Simulation summary

Hf4ZnGa (P4/mcc) was studied in r²SCAN+SOC, where its DOS within ~0.4 eV of E_F equals 0.993 states/eV per atom.

Within r²SCAN+SOC, the point defect Ge_Al (site 2 of 3) in Al₁₀Ba₇ (R-3m, No. 166) (1 in 20) is found to have a DOS within ~0.4 eV of E_F of 0.449 states/eV per atom.

The neutral point defect V_Au in InAu (P2₁/m, No. 11) (24-atom cell) was studied in r²SCAN, where its mean outward displacement of first-shell atoms from the defect site equals -0.080 angstrom and its displacement d_max of the most displaced host atom equals 0.186 angstrom.

A (10-10)-oriented surface of Au₂PdLa₃Mg₃ (P-62m, No. 189) (6.7 Å film) was studied in HSE (remark: doubtful: it includes the strain energy of another functional's geometry), where its E_surf equals 1.01 J/m².

BaPbCu4O4 (I-4m2) was studied in GGA-PBEsol (remark: doubtful), where its harmonic average of the effective mass of holes over crystal directions equals 2.354 m_e.

Within r²SCAN, AuTi₄AsN₂ (P-6m2, No. 187) is found to have a DOS within ~0.4 eV of E_F of 0.475 states/eV per atom.

Within r²SCAN, the (010) surface of Li2ZnGeO4 (Pmn21) (11.0 Å film) is found to have an electron affinity χ of 2.46 eV.

Within PET-OMat-S (machine-learned potential), a (110)-oriented surface of Pt₂Co (I4/mmm, No. 139) (5.7 Å film) is found to have an E_surf of 2.19 J/m².

The point defect Cd_Sn in SnZnY (P6₃/mmc, No. 194) (1 in 12) was studied in r²SCAN, where its DOS within ~0.4 eV of E_F equals 0.197 states/eV per atom.

Hf4NbC4 (I4/m) was studied in PBEsol+DMFT, where its maximum long-time d-shell magnetic moment in the paramagnetic phase equals 0.172 μB and its largest equal-time local magnetic moment of any d shell equals 1.693 μB.

A (10-10)-oriented surface of AlIn₂As₃ (P6₃mc, No. 186) (10.9 Å film) was studied in r²SCAN, where its theoretical band-gap energy equals 1.13 eV.

Within HSE, CsMnBr₃ (cesium manganese tribromide) (P6₃/mmc, No. 194) (remark: not the ground state) is found to have a theoretical band-gap energy of 3.88 eV.